DFT results

Measurements on NiPdF6 (R-3) find a saturation moment per atom of 0.177 μB (LiSbF6 type, 4.2 K, magnetization vs 1/H). According to r2SCAN+U, NiPdF6 (R-3) has a magnetic moment of 0.25 μB/atom.